Computed values

Q: What does HISS give for a Si dangling bond (backed by three Si, a centre of the Pb family) with added OH near the interface of SiO2 layer on Si(110) (0.8 Å into the Si from interface 2) (remark: one site in one model; the site was built around H, so may be tight; a lower structure may be missing; not checked against measurements)?
A: The passivation energy relative to molecular O2 and H2, EF at Si mid-gap, negative when exothermic is -4.16 eV and the energy of the passivation reaction consuming H2O and liberating 1/2 H2, for a Fermi level in the middle of the Si gap (negative values exothermic) is -1.40 eV.